formula & space group & case & method & remark & energy of substitution [eV] \\
\hline
Ag8Al4Y & C2/m, #12 & Tl incorporated on the Al sublattice (TlAl), site fraction 1/8 & mBEEF & - & 1.34 \\
Ag2BaSe3SnTe & P1, #1 & In incorporated on the Sn sublattice (InSn), site fraction 1/4 & r2SCAN & doubtful & -0.30 \\